Simulation summary

[r²SCAN+rVV10] Sr2CdWO6 (P21/c): cell volume per atom = 13.5 Å³ per atom